First-principles data

r²SCAN+rVV10 gives KNaSn (P63/mmc) a width of the hyperbolic range of photon energy of 1.20 eV, a chroma C* of 4, a lightness L* of 81, a redness a* of -1, a yellowness b* of -4 and a least plasma energy over polarisations of 2.15 eV.

r²SCAN predicts that B6 Si1 (No. 166) has a width of the hyperbolic range of photon energy of 0.30 eV, a chroma C* of 17, a lightness L* of 59, a redness a* of 0.00, a yellowness b* of 17 and a least plasma energy over polarisations of 1.34 eV.

r²SCAN gives Al1 Ge1 Y1 (No. 63) a width of the hyperbolic range of photon energy of 0.00 eV, a chroma C* of 2, a lightness L* of 77, a redness a* of 2, a yellowness b* of -1 and a least plasma energy over polarisations of 3.35 eV.

r²SCAN+rVV10 predicts that K1 Se6 Th2 (No. 139) has a width of the hyperbolic range of photon energy of 0.75 eV, a chroma C* of 21, a lightness L* of 65, a redness a* of 3, a yellowness b* of 21 and a least plasma energy over polarisations of 0.08 eV.

r²SCAN predicts that Ga8 Li1 Pt4 (No. 221) has a width of the hyperbolic range of photon energy of 0.00 eV, a chroma C* of 32, a lightness L* of 85, a redness a* of 2, a yellowness b* of 32 and a least plasma energy over polarisations of 7.90 eV.

r²SCAN predicts that Al4 Ca1 Na1 (No. 216) has a width of the hyperbolic range of photon energy of 0.00 eV, a chroma C* of 9, a lightness L* of 82, a redness a* of 8, a yellowness b* of 4 and a least plasma energy over polarisations of 6.48 eV.

r²SCAN+rVV10 gives Li1 Na2 Rh1 Sn4 (No. 123) a width of the hyperbolic range of photon energy of 0.00 eV, a chroma C* of 5, a lightness L* of 79, a redness a* of 2, a yellowness b* of 4 and a least plasma energy over polarisations of 3.52 eV.

r²SCAN gives Ca1 Pb1 Zn1 (No. 186) a width of the hyperbolic range of photon energy of 0.00 eV, a chroma C* of 5, a lightness L* of 86, a redness a* of -5, a yellowness b* of 1 and a least plasma energy over polarisations of 1.17 eV.